DFT results

TASK gives interstitial H near the interface of SiO2 on Si0.75Ge0.25(110) strained to Si (0.6 Å into the Si0.75Ge0.25 from interface 2, bonded to 2 Si at charge +1, bonded to 1 Si at charge -1) (remark: one site in one model; shallow levels aren't counted) an energetically favoured charge state with EF at the top of the Si0.75Ge0.25 valence band of 1 e and a thermodynamically stable charge state at EF = E_CBM in Si0.75Ge0.25 of -1 e.